Computed values

1. magnesium- and zirconium-codoped wurtzite GaN, with 12.5% and 12.5% of cation sites occupied, respectively, σ = 0, single SQS configuration, Ga<sub>36</sub>Mg<sub>6</sub>Zr<sub>6</sub>N<sub>48</sub>: r2SCAN+rVV10 cell volume divided by the number of cation sites 23.94 Å3, c/a 1.592, mean wurtzite u value 0.3832
2. planar-constrained hexagonal h-GaN with 4.17% of the cations replaced by Ca and 4.17% by Si, σ = 0, single SQS configuration, Ga<sub>44</sub>Ca<sub>2</sub>Si<sub>2</sub>N<sub>48</sub>: r2SCAN+rVV10 cell volume divided by the number of cation sites 22.29 Å3, c/a 1.402
3. tetragonal (P42/nmc) HfO2 with Ba on 6.25% of the cation sites and compensating vacancies on 3.12% of the O sites, stress-free, one quasi-random Hf30Ba2O62 cell: r2SCAN+rVV10 (remark: the tetragonal cell is distorted, and is tetragonal only on average) cell volume divided by the number of cation sites 33.85 Å3
4. wurtzite AlN with Mg on 8.33% of the cation sites and Ta on 4.17% of the cation sites, stress-free, one quasi-random Al42Mg4Ta2N48 cell, lowest unconstrained path found for polarization reversal in 48 formula units: r2SCAN+rVV10 V‡ per cation site 21.74 Å3, c/a ratio at the transition state 1.599, calculated band gap E<sub>g</sub> (at the transition state) 2.78 eV
5. ZnO, layered hexagonal, buckling suppressed by constraint, Mg dopant on 8.33% of cation sites, σ = 0, single SQS configuration, Zn<sub>44</sub>Mg<sub>4</sub>O<sub>48</sub>: r2SCAN+rVV10 cell volume divided by the number of cation sites 22.36 Å3, c/a 1.293
6. vacancy-compensated La-doped Hf<sub>0.5</sub>Zr<sub>0.5</sub>O<sub>2</sub> in the antipolar Pbca structure, 6.25% La on cation sites, 1.56% V_O on O sites, in-plane lattice fixed to the polar phase's (001) plane at -1% biaxial strain, most stable orientation of this phase, one Hf<sub>15</sub>Zr<sub>15</sub>La<sub>2</sub>O<sub>63</sub> special quasirandom structure: r2SCAN+rVV10 cell volume divided by the number of cation sites 33.65 Å3, σ<sub>in</sub>-plane, mean (+ tensile, − compressive) -2.9 GPa
7. centrosymmetric orthorhombic (Pbcn) HfO<sub>2</sub> with Sc dopants on 6.25% and Ta dopants on 6.25% of the metal sites, σ = 0, single SQS configuration, Hf<sub>28</sub>Sc<sub>2</sub>Ta<sub>2</sub>O<sub>64</sub>: r2SCAN+rVV10 cell volume divided by the number of cation sites 36.23 Å3
8. wurtzite ZnO with Ca on 25% of the cation sites, (0001) film at 0% biaxial strain, one quasi-random Zn36Ca12O48 cell: r2SCAN+rVV10 cell volume divided by the number of cation sites 25.59 Å3, c/a 1.543, mean wurtzite u value 0.3941, σ<sub>in</sub>-plane, mean (+ tensile, − compressive) 0.0 GPa
9. HfO<sub>2</sub>:(Lu,Ta) in the polar Pca2₁ phase, on 12.5% and 12.5% of cation sites respectively, σ = 0, single SQS configuration, Hf<sub>24</sub>Lu<sub>4</sub>Ta<sub>4</sub>O<sub>64</sub>: r2SCAN+rVV10 cell volume divided by the number of cation sites 33.24 Å3, d<sub>polar</sub>, anion average, referenced to fluorite sites 0.287 angstrom
10. wurtzite GaN with Sc on 16.7% of the cation sites, (0001) film at -2% biaxial strain, one quasi-random Ga40Sc8N48 cell: r2SCAN+rVV10 cell volume divided by the number of cation sites 22.94 Å3, c/a 1.663, mean wurtzite u value 0.3737, σ<sub>in</sub>-plane, mean (+ tensile, − compressive) -8.0 GPa
11. polar orthorhombic Hf<sub>0.5</sub>Zr<sub>0.5</sub>O<sub>2</sub> (space group Pca2₁), in-plane lattice fixed to the polar phase's (111) plane at -1% biaxial strain, most stable orientation of this phase, one Hf<sub>16</sub>Zr<sub>16</sub>O<sub>64</sub> special quasirandom structure: r2SCAN+rVV10 cell volume divided by the number of cation sites 33.11 Å3, σ<sub>in</sub>-plane, mean (+ tensile, − compressive) -4.1 GPa
12. Pca21-phase ZrO<sub>2</sub> in which Ge fills adjacent cation planes normal to b in turn, on 6.25% of the cation sites, Zr<sub>30</sub>Ge<sub>2</sub>O<sub>64</sub> supercell, zero stress: r2SCAN+rVV10 cell volume divided by the number of cation sites 33.87 Å3, d<sub>polar</sub>, anion average, referenced to fluorite sites 0.228 angstrom
13. Ti-substituted Pca2₁ HfO<sub>2</sub>, 6.25% of cation sites, (111) film, ε<sub>xx</sub> = ε<sub>yy</sub> = -1%, single SQS cell (Hf<sub>30</sub>Ti<sub>2</sub>O<sub>64</sub>), lowest unconstrained switching pathway found, 32 f.u. switched: r2SCAN+rVV10 V‡ per cation site 32.76 Å3, calculated band gap E<sub>g</sub> (at the transition state) 3.40 eV
14. polar orthorhombic (Pca21) HfO<sub>2</sub> with Nd on 6.25% of the cation sites and compensating vacancies on 1.56% of the O sites, zero external stress, one special quasi-random Hf<sub>30</sub>Nd<sub>2</sub>O<sub>63</sub> cell, domain-wall-free switching with interchange of the spacer and polar layers: r2SCAN+rVV10 (remark: another path to the same state is lower; 4f levels left out) V‡ per cation site 35.60 Å3, calculated band gap E<sub>g</sub> (at the transition state) 3.98 eV
15. vacancy-compensated Ga-doped Hf<sub>0.5</sub>Zr<sub>0.5</sub>O<sub>2</sub> in the antipolar Pbca structure, 6.25% Ga on cation sites, 1.56% V_O on O sites, in-plane lattice fixed to the polar phase's (111) plane at -3% biaxial strain, most stable orientation of this phase, one Hf<sub>15</sub>Zr<sub>15</sub>Ga<sub>2</sub>O<sub>63</sub> special quasirandom structure: r2SCAN+rVV10 cell volume divided by the number of cation sites 32.06 Å3, σ<sub>in</sub>-plane, mean (+ tensile, − compressive) -12.1 GPa
16. wurtzite Al0.83Sc0.17N with Gd on 16.7% of the cation sites, stress-free, one quasi-random Al32Sc8Gd8N48 cell, lowest unconstrained path found for polarization reversal in 48 formula units: r2SCAN+rVV10 (remark: 4f levels left out) V‡ per cation site 24.55 Å3, c/a ratio at the transition state 1.548, calculated band gap E<sub>g</sub> (at the transition state) 3.14 eV
17. (Ca, Hf)-codoped GaN in the rocksalt structure (16.7% and 16.7% of cation sites, respectively), σ = 0, single SQS configuration, Ga<sub>32</sub>Ca<sub>8</sub>Hf<sub>8</sub>N<sub>48</sub>: r2SCAN+rVV10 cell volume divided by the number of cation sites 23.05 Å3
18. AlN, layered hexagonal, buckling suppressed by constraint, La dopant on 16.7% of cation sites, epitaxially strained to the (0001) plane of the wurtzite phase at -1% biaxial strain, single Al<sub>40</sub>La<sub>8</sub>N<sub>48</sub> SQS: r2SCAN+rVV10 cell volume divided by the number of cation sites 23.84 Å3, c/a 1.660, σ<sub>in</sub>-plane, mean (+ tensile, − compressive) -12.6 GPa
19. Ti-substituted Pca2₁ HfO<sub>2</sub>, 12.5% of cation sites, fully relaxed, one Hf<sub>28</sub>Ti<sub>4</sub>O<sub>64</sub> SQS, lowest unconstrained polarization switching pathway found for 32 f.u.: r2SCAN+rVV10 (remark: the saddle is unconfirmed) V‡ per cation site 34.46 Å3, calculated band gap E<sub>g</sub> (at the transition state) 3.83 eV
20. ZrO<sub>2</sub> with the monoclinic P21/c structure, Al acceptors on 6.25% of the cation sublattice, O-site vacancies (1.56%) providing charge compensation, in-plane lattice fixed to the polar phase's (001) plane at +1% biaxial strain, most stable orientation of this phase, one Zr<sub>30</sub>Al<sub>2</sub>O<sub>63</sub> special quasirandom structure: r2SCAN+rVV10 cell volume divided by the number of cation sites 34.52 Å3, σ<sub>in</sub>-plane, mean (+ tensile, − compressive) -3.2 GPa
21. Al<sub>0.75</sub>Sc<sub>0.25</sub>N (wurtzite), B content 8.33% of cation sites, (0001) film, 0% biaxial strain, Al<sub>32</sub>Sc<sub>12</sub>B<sub>4</sub>N<sub>48</sub> SQS cell, homogeneous polarization switching via the h-BN-like structure: r2SCAN+rVV10 V‡ per cation site 20.28 Å3, c/a ratio at the transition state 1.422, calculated band gap E<sub>g</sub> (at the transition state) 2.17 eV
22. Hf<sub>0.5</sub>Zr<sub>0.5</sub>O<sub>2</sub> with the monoclinic P21/c structure, Ba acceptors on 3.12% of the cation sublattice, O-site vacancies (1.56%) providing charge compensation, in-plane lattice fixed to the polar phase's (001) plane at -2% biaxial strain, most stable orientation of this phase, one Zr<sub>16</sub>Hf<sub>15</sub>BaO<sub>63</sub> special quasirandom structure: r2SCAN+rVV10 cell volume divided by the number of cation sites 33.87 Å3, σ<sub>in</sub>-plane, mean (+ tensile, − compressive) -9.1 GPa
23. zb-GaN:In with In on 8.33% of cation sites, σ = 0, single SQS configuration, Ga<sub>44</sub>In<sub>4</sub>N<sub>48</sub>: r2SCAN+rVV10 cell volume divided by the number of cation sites 23.23 Å3
24. Hf<sub>0.5</sub>Zr<sub>0.5</sub>O<sub>2</sub>:(Sc,Ta) in the polar Pca2₁ phase, on 12.5% and 12.5% of cation sites respectively, fully relaxed, one Hf<sub>12</sub>Zr<sub>12</sub>Sc<sub>4</sub>Ta<sub>4</sub>O<sub>64</sub> SQS, lowest unconstrained polarization switching pathway found for 32 f.u.: r2SCAN+rVV10 (remark: the saddle is unconfirmed) V‡ per cation site 32.91 Å3, calculated band gap E<sub>g</sub> (at the transition state) 4.05 eV